First-principles data

Zn5SSe4 (R3m, #160), +1.2% biaxial strain in the (11-20) plane by PBEsol (remark: without LO-TO splitting) → maximum zone-center phonon frequency (no LO-TO splitting) 307 cm^-1
RbSeO4 (P-1, #2) by HISS (remark: without LO-TO splitting) → maximum zone-center phonon frequency (no LO-TO splitting) 1052 cm^-1
ScB3As4 (P-4m2, #115) by PET-MAD-S 1.6 (machine-learned potential) (remark: without LO-TO splitting) → maximum zone-center phonon frequency (no LO-TO splitting) 703 cm^-1
AgScSnS4 (Imma, #74) by r2SCAN (remark: without LO-TO splitting) → maximum zone-center phonon frequency (no LO-TO splitting) 357 cm^-1
Y2S2Te (Immm, #71) by PBEsol (remark: without LO-TO splitting) → maximum zone-center phonon frequency (no LO-TO splitting) 306 cm^-1
B4P3Sb (P3m1), -0.5% uniaxial strain along [1-100] by r2SCAN (remark: without LO-TO splitting) → maximum zone-center phonon frequency (no LO-TO splitting) 802 cm^-1
PbCdSn2S4 (C2/m, #12) by PET-OMat-S (machine-learned potential) (remark: without LO-TO splitting) → maximum zone-center phonon frequency (no LO-TO splitting) 236 cm^-1
A15 V3Ga, +3% biaxial strain in the (001) plane by PET-MAD-S 1.6 (machine-learned potential) (remark: without LO-TO splitting) → maximum zone-center phonon frequency (no LO-TO splitting) 258 cm^-1
PbAl2S4 (I422, #97) by HISS (remark: without LO-TO splitting) → maximum zone-center phonon frequency (no LO-TO splitting) 527 cm^-1
TiAuGa (F-43m, #216) by WC (remark: without LO-TO splitting) → maximum zone-center phonon frequency (no LO-TO splitting) 230 cm^-1
Pt2S2SeTe (Pm), +2.25% shear strain between [010] and [100] by rVV10 (remark: without LO-TO splitting) → maximum zone-center phonon frequency (no LO-TO splitting) 278 cm^-1
Nb2C (P-3m1, #164), -3.6% uniaxial strain along [0001], other dimensions held by PBEsol (remark: without LO-TO splitting) → maximum zone-center phonon frequency (no LO-TO splitting) 655 cm^-1